Simulation summary

With r2SCAN meta-GGA, we obtain for Sn₂IrLa₅ [Pbam, No. 55] a volume-normalised absorption cross-section of a small spherical particle in water over 400–700 nm of 17 μm²/μm³ and a volume-normalised absorption cross-section of a small spherical particle in water over 700–1350 nm of 6.4 μm²/μm³. With r2SCAN meta-GGA, we obtain for Pd₂SrAs [Pnma, No. 62] a volume-normalised absorption cross-section of a small spherical particle in water over 400–700 nm of 15 μm²/μm³ and a volume-normalised absorption cross-section of a small spherical particle in water over 700–1350 nm of 6.8 μm²/μm³. With r2SCAN meta-GGA, we obtain for Pd₂NbMg [P4/mmm, No. 123] a volume-normalised absorption cross-section of a small spherical particle in water over 400–700 nm of 18 μm²/μm³ and a volume-normalised absorption cross-section of a small spherical particle in water over 700–1350 nm of 4.0 μm²/μm³. Calculations on In₆RhBa [P4/mmm, No. 123] with r2SCAN meta-GGA yield a volume-normalised absorption cross-section of a small spherical particle in water over 400–700 nm of 16 μm²/μm³ and a volume-normalised absorption cross-section of a small spherical particle in water over 700–1350 nm of 6.0 μm²/μm³. Calculations on Cu8GaAl2 [C2/m] with r2SCAN meta-GGA yield a volume-normalised absorption cross-section of a small spherical particle in water over 400–700 nm of 21 μm²/μm³ and a volume-normalised absorption cross-section of a small spherical particle in water over 700–1350 nm of 1.9 μm²/μm³. Calculations on ZnBa [Pm3̄m, No. 221] with r2SCAN meta-GGA yield a volume-normalised absorption cross-section of a small spherical particle in water over 400–700 nm of 38 μm²/μm³ and a volume-normalised absorption cross-section of a small spherical particle in water over 700–1350 nm of 8.3 μm²/μm³. With r²SCAN+rVV10, we obtain for B1 holmium antimonide a volume-normalised absorption cross-section of a small spherical particle in water over 400–700 nm of 12 μm²/μm³ and a volume-normalised absorption cross-section of a small spherical particle in water over 700–1350 nm of 4.8 μm²/μm³. With r2SCAN meta-GGA, we obtain for MgSc₄C₂S [P6̄m2, No. 187] a volume-normalised absorption cross-section of a small spherical particle in water over 400–700 nm of 18 μm²/μm³ and a volume-normalised absorption cross-section of a small spherical particle in water over 700–1350 nm of 10 μm²/μm³.